Computed values

| Crystal | Symmetry | System | Functional | Remark | Formation energy from the elements [eV/atom] | experiment |
|---|---|---|---|---|---|---|
| Al5In3P3As2Sb3 | Pm | - | vdW-DF-C09 | doubtful: it includes the strain energy of another functional's geometry | -0.2 | - |
| In2GaSe3 | Cm | two-dimensional crystal, 1 ML | PBE+D3(BJ) | - | -0.4 | - |
| AuAg | R-3m | - | SCAN | doubtful: it includes the strain energy of another functional's geometry | -0.1 | Ag0.5Au0.5 (alloy, Fm-3m): formation enthalpy = -0.95 kcal/mol (solid solution) |
| HfTiNbVO8 | Cm | - | PBEsol | - | -2.9 | - |
| Bi2In2As3Br3 | Cm | - | PBE+D3(BJ) | - | -0.4 | - |
| Bi2Sb4Se9 | - | two-dimensional crystal | PET-OMAD-S (machine-learned potential) | - | -0.3 | - |
| Ga2TeSe | Cm | - | PBE+D3(BJ) | - | -0.4 | - |
| Bi2SeSI2 | Pmc21 | - | PET-MAD-S 1.6 (machine-learned potential) | - | -0.6 | - |
| CuSnO2 | P4mm | two-dimensional crystal, 1 ML | PBE+D3(BJ) | - | -0.7 | - |
| ZrSSe | Cm | sheet, 1 layer | LDA | doubtful: it includes the strain energy of another functional's geometry | -1.5 | - |
| In2Ga2SbAsBi2 | R3m | - | optB88-vdW | doubtful: it includes the strain energy of another functional's geometry | 0.0 | - |
| In3GaSe5S | P1 | - | PBE | - | -0.4 | - |
| BaSrF4 | R-3m | - | PBEsol | doubtful: it includes the strain energy of another functional's geometry | -3.9 | - |
| Y2In2AlGa3O12 | R3 | - | PBE | doubtful: it includes the strain energy of another functional's geometry | -2.2 | - |
| Ti3CrN4 | Pm-3m | - | MACE-MPA-0 (machine-learned potential) | - | -1.4 | - |
| Sn2Ge4Se3Te3 | Cm | - | SevenNet-l3i5 (machine-learned potential) | - | -0.2 | - |